We ran HSE06 on Ni substituting for Fe (12-fold site) in Fe5Al8 (I-43m) (1 in 10) (remark: doubtful: it includes the strain energy of another functional's geometry) and found that its substitution energy is -0.66 eV.

When a neutral O vacancy in LaCu7O12 (Im-3) (40-atom cell, from the pure elements) is calculated with HSE06 (remark: doubtful: it includes the strain energy of another functional's geometry), the formation energy is -0.31 eV.

We ran PBEsol on TiTa4Mo (P-1) and found that its volume is 17.0 Å³ per atom.

We ran MS-PBEl on a (10-10)-oriented YRhZn surface (P-62m) (12.2 Å thin film) (remark: doubtful: it includes the strain energy of another functional's geometry) and found that its surface energy is 1.40 J/m².

When ordered AgTaSe2.5S0.5 (Cm) is calculated with r2SCAN, the computed band gap is 0.00 eV.

We ran BEEF-vdW on a neutral Al-on-As antisite (site 2 of 4) in Al7P3As4 (R3m) (56-atom cell) (remark: doubtful) and found that its net spin moment of the cell is 0.222 μB and its largest spin moment on one atom is 0.021 μB.

We ran r2SCAN on a neutral O vacancy in Y3InO (P63/mmc) (30-atom cell, from the pure elements) and found that its formation energy is 6.45 eV.

When a neutral lanthanum vacancy in LaIr3Ni2 (P6/mmm) (36-atom cell, chemical potentials of the pure elements) is calculated with PBEsol, the formation energy is 6.56 eV.

We ran HSE06 on Te substituting for Sb (site 2 of 2) in GaAl3P2Sb2 (Cm) (1 in 12) (remark: doubtful: it includes the strain energy of another functional's geometry) and found that its substitution energy is 0.46 eV.

When a neutral bismuth interstitial in ScZrBi (I4/mmm) (30-atom cell, chemical potentials of the pure elements) is calculated with HSE06 (remark: doubtful: it includes the strain energy of another functional's geometry), the formation energy is 2.48 eV.

We ran vdW-DF2 on YScGe4 (P2/c) (remark: doubtful: it includes the strain energy of another functional's geometry) and found that its formation energy is -0.21 eV per atom.

When a (100)-oriented CuAsSe2 surface (Pna21) (7.6 Å thin film) is calculated with r2SCAN, the ionization potential is 5.18 eV.

When a (110) surface slab of Cu4Al (~12 Å slab cut parallel to {210} of the cubic parent structure, with Ni occupying the outermost Cu sites) is calculated with r2SCAN, the work function is 4.42 eV.

When SrPtTeO6 (P312) is calculated with HISS, the computed smallest direct gap is 5.204 eV.

When V4Fe3Co (P4/mmm) is calculated with PBEsol, the density of states within about 0.4 eV of the Fermi level is 1.311 states/eV per atom, the spin polarisation near the Fermi level is 44.58 % and the largest spin moment on one atom is 1.195 μB.

We ran PBEsol on a neutral hydrogen vacancy in Mg2RuH6 (Fm-3m) (72-atom cell, chemical potentials of the pure elements) and found that its formation energy is 1.47 eV.

We ran r2SCAN on a (010)-oriented BaSiTe3 surface (P-1) (7.7 Å thin film) and found that its computed band gap is 1.49 eV.

We ran LC-ωPBE on Ra2CaBi2 (Cc) and found that its computed widest gap near the Fermi level is 5.020 eV and its computed gap between filled and empty levels is 5.020 eV.

We ran HSE06 on Ca4Zn2N2BiSb (I4/mmm) (remark: doubtful: it includes the strain energy of another functional's geometry) and found that its formation energy is -0.73 eV per atom.

We ran r2SCAN on Lu substituting for Bi (3-fold site) in pilsenite (Bi4Te3) (R-3m) (1 in 16) and found that its substitution energy is -0.58 eV.

When a neutral In vacancy (11-fold site) in MgNiIn5 (P4/mmm) (28-atom cell) is calculated with HISS, the density of states within about 0.4 eV of the Fermi level is 0.348 states/eV per atom.

When the (100) surface of Pt4Cu5 (I4/mmm) (11.8 Å film) is calculated with HSE06, the density of states within about 0.2 eV of the Fermi level is 0.365 states/eV per atom.

We ran r2SCAN on KBaBi (P63/mmc) and found that its mean electron effective mass is 0.13 electron masses.

We ran HSE06 on a bismuth dopant on a tellurium site (site 1 of 3) in a sheet of V2Te3 (x_Bi = 8.33%) and found that its density of states within about 0.4 eV of the Fermi level is 0.255 states/eV per atom.

We ran EV93 on a (11-20)-oriented TlSbTeO6 surface (P312) (7.9 Å thin film) and found that its computed smallest direct gap is 2.400 eV.

We ran PBEsol on La2NiAl4Ge2 (I4/mmm) and found that its volume is 19.7 Å³ per atom.

We ran TASK on a neutral thorium vacancy in Na2ThAs2 (P-3m1) (cell size N_atoms = 45) and found that its computed widest gap near the Fermi level is 1.768 eV and its computed gap between filled and empty levels is 0.000 eV.

We ran r2SCAN on the (010) surface of Hf2S3 (C2/m) (21.2 Å film) and found that its work function is 3.94 eV.

We ran PET-MAD-S 1.6 (machine-learned potential) on Cu2HgGeS3Te (Cm) and found that its formation energy is -0.31 eV per atom.

We ran MS-B86bl on a (100)-oriented MgPtGa3 surface (I4mm) (3.8 Å thin film) and found that its density of states within about 0.2 eV of the Fermi level is 0.466 states/eV per atom.

We ran LDA on ordered Cs1.5Rb0.5NaAs (P3m1) (remark: doubtful: it includes the strain energy of another functional's geometry) and found that its formation energy is -0.37 eV per atom.

We ran r²SCAN+SOC on a tin dopant on a gallium site in La2Ni3Ga2 (P21/m) (substitution level 1/8) and found that its density of states within about 0.4 eV of the Fermi level is 0.651 states/eV per atom.